First-principles data

formula	theory	remark	migration energy of the P–vacancy pair on Ir sites along [-111] [eV]	migration energy of the P–vacancy pair on Ir sites along [1-45] [eV]	migration activation energy E<sub>m</sub> of interstitial(cy) P parallel to [-111] [eV]	migration activation energy E<sub>m</sub> of interstitial(cy) P parallel to [1-45] [eV]
P diffusion along the Σ7 (321)[-111] symmetric tilt grain boundary in fcc Ir	PBEsol	the same calculation in r2SCAN missed its lab check	1.47	1.56	1.89	2.63